PBEsol run on CdGeO₃ (R3̄c), (0001) in-plane biaxial strain of +1% finished: m_e* = 0.17 m_0
r²SCAN run on FeMn (P4/mmm) (remark: doubtful) finished: DOS near E_F (about ±0.2 eV) = 1.396 states/eV per atom, mean carrier speed at the Fermi energy = 3.340 10⁵ m/s